Simulation summary

Q: What does r2SCAN+rVV10 give for Fm3̄m silver(100) on R3̄m NaInSe₂(101̄4)?
A: The shortest nearest-neighbor distance across the interface is 2.82 Å and the interface dipole potential is 0.344 eV.